crystal; space group; case; theory; remark; result
Au4Al; I4/m, No. 87; neutral Al-on-Au antisite, periodic cell with 25 atoms; DFT-PBEsol; -; "average outward relaxation of the first-neighbor shell around the defect -0.039 Å; maximum host-atom displacement 0.182 Å"
InSn; Pmmn, No. 59; (001) face, d_slab = 13.4 Å; DFT-r2SCAN; doubtful; vacuum work function 4.18 eV
TiMoCN; P-3m1, No. 164; neutral Ti vacancy (next to 6 N), periodic cell with 32 atoms; DFT-r2SCAN; -; "average outward relaxation of the first-neighbor shell around the defect 0.065 Å; maximum host-atom displacement 0.111 Å"
ScPdAuAg; I-4m2; (100) surface, 8.0 Å film; DFT-HSE06; -; calculated bandgap 0.00 eV
CdSe; R3m; neutral Cd vacancy (site 3 of 3), 24-atom cell; DFT-r2SCAN; -; "average outward relaxation of the first-neighbor shell around the defect -0.083 Å; maximum host-atom displacement 0.146 Å"
LiNbO3-type magnesium titanium trioxide; R3c, No. 161; -; DFT-PBEsol; -; "directional harmonic mean hole mass ⟨1/mh*⟩⁻¹ 1.872 mₑ; Hill shear modulus 84.05 GPa; VRH Young's modulus 216.6 GPa; C11 318.5 GPa; C12 128.3 GPa"
Sc4RuInGa2; R-3m, No. 166; neutral Ru vacancy, 32-atom cell, μi = μi(pure element); PET-MAD-S 1.6 (machine-learned potential); -; E_f 1.57 eV
TaNb2C2; R-3m, No. 166; (11-20) face, d_slab = 6.3 Å; DFT-PBEsol; -; near-Fermi-level density of states (DOS, window half-width ≈ 0.2 eV) 0.737 states/eV per atom
Y2Rh2Au; P4/mbm, No. 127; (100) face, d_slab = 7.1 Å; DFT-HSE06; -; calculated bandgap 0.00 eV
Sr5Al6; P-6m2; Hf substituting for Sr (14-fold site), 1 in 20; DFT-r2SCAN; -; near-Fermi-level density of states (DOS, window half-width ≈ 0.4 eV) 0.513 states/eV per atom
Ge4Sb2Te5Se; Pm, No. 6; -; DFT-r2SCAN; doubtful: it includes the strain energy of another functional's geometry; formation energy per atom -0.01 eV atom⁻¹
USb2O6; C2/m, No. 12; 2D form, 2 layers thick; r2SCAN+D3(BJ); -; energy of cleavage 0.57 J/m2
Hf2CSn; R3m, No. 160; (11-20) face, d_slab = 6.6 Å; DFT-r2SCAN; -; "mean NN distance 2.357 Å; distance between the top and bottom atomic planes of the slab 4.950 Å; separation of the closest pair of atoms 2.105 Å"
LaO2; Immm, No. 71; (010) face, d_slab = 13.2 Å; DFT-HSE06; -; EA 1.02 eV
bismuth selenide bromide; -; neutral Se vacancy in a sheet, periodic cell with 36 atoms; DFT-PBEsol; doubtful; EA 4.84 eV
Ti5NbAl2C4; P-3m1, No. 164; Pb-on-Al substitution, 16.7% Pb doping; DFT-HSE06; -; near-Fermi-level density of states (DOS, window half-width ≈ 0.4 eV) 0.251 states/eV per atom
BaMgAuAg; R3m, No. 160; -; DFT-PBEsol; -; Debye characteristic temperature from elastic data 184.1 K
LaYSbBi; R3m, No. 160; As-on-Sb substitution, 1 out of 7; DFT-r2SCAN; -; "unit cell dimension a 4.536 Å; unit cell dimension c 22.19 Å; mean distance between the dopant and its 6 nearest neighbours 3.088 Å; change in average atomic volume -1.230 %"
LiSr3TaO6; R-3c; neutral O vacancy, 44-atom cell; DFT-HSE06; -; "calculated widest band gap in the vicinity of the Fermi level 3.643 eV; calculated highest occupied to lowest unoccupied eigenvalue gap 1.608 eV"
InGaTe; P3m1; (11-20) surface, 10.4 Å film; DFT-PBEsol; -; surface energy γ 0.39 J/m2
SrPtGa3; I4mm, No. 107; -; DFT-PBEsol; -; near-Fermi-level density of states (DOS, window half-width ≈ 0.4 eV) 0.423 states/eV per atom
NaCrSe2; R3m, No. 160; -; SevenNet-0 (machine-learned potential); -; "C44 16.67 GPa; νH 0.302; aggregate compressional wave velocity VP 4.080 km/s; transverse acoustic velocity vT in polycrystalline form 2.172 km/s; Debye characteristic temperature from elastic data 261.1 K"
SbSeCl; P63mc; Te substituting for Se, 1 in 18; DFT (LDA); -; "calculated widest band gap in the vicinity of the Fermi level 0.799 eV; calculated highest occupied to lowest unoccupied eigenvalue gap 0.799 eV"
Ta5W3; P4/mmm, No. 123; (110) face, d_slab = 4.6 Å; DFT-PBEsol; -; calculated bandgap 0.00 eV